DFT results

Within PBE, CoPdSi2 (space group P21) (+1% biaxial strain in the (001) plane) is found to have a longest distance from Pd to its first shell of neighbours of 2.888 Å and a strain normal to the (001) plane of -1.239 %.
Within r2SCAN, Pd3IrPt2Ge3 (space group Pm) (ε_biax = -3% in the (010) plane) is found to have a longest distance from Pd to its first shell of neighbours of 3.150 Å and a strain normal to the (010) plane of 4.306 %.
Within PBE, PtPdGe2 (space group Pmn21) (uniaxial [100] strain of -1%) is found to have a longest distance from Pd to its first shell of neighbours of 3.024 Å and a mean transverse strain of 0.368 %.
Within PBEsol, PtPdNi2 (space group C2/m) (uniaxial [100] strain of -2%) is found to have a longest distance from Pd to its first shell of neighbours of 2.683 Å and a mean transverse strain of 0.593 %.
PdPtSe4O10 (space group P-1) (uniaxial [001] strain of +2.4%) was studied in rVV10, where its longest distance from Pd to its first shell of neighbours equals 2.065 Å and its mean transverse strain equals -0.661 %.